Calculated properties

A sheet of Al6Se5S (+2% biaxial strain in its plane) was studied in LAK, where its ionization potential (IP) equals 6.18 eV.

Within PBE, an isolated sheet of Pt1 Se4 Sn1 is found to have an ionization potential (IP) of 5.65 eV.

A sheet of BiTeI (+1.5% biaxial strain in its plane) was studied in HSE06@PBE (remark: doubtful), where its ionization potential (IP) equals 6.09 eV.

An isolated sheet of ordered HfSeTe<sub>0.25</sub>S<sub>0.75</sub> was studied in PBEsol (remark: doubtful), where its ionization potential (IP) equals 5.45 eV.

Within PW91, an isolated sheet of Br1 I1 Sn1 (remark: doubtful) is found to have an ionization potential (IP) of 5.88 eV.

Within HSE06, a sheet of PtS2 (+1% biaxial strain in its plane) is found to have an ionization potential (IP) of 7.00 eV.

Within HSE06, an isolated sheet of Bi1 S3 Sb1 (remark: doubtful) is found to have an ionization potential (IP) of 6.51 eV.

Within HSE06, an isolated sheet of Ga1 Te1 (on the lattice of GaSe) is found to have an ionization potential (IP) of 4.84 eV.